1. ordered W0.2Mo0.8N in P-6m2, no. 187, neutral vacancy on the nitrogen sublattice (site 2 of 3), 40-atom cell: r²SCAN density of states within about 0.4 eV of the Fermi level 0.499 states/eV per atom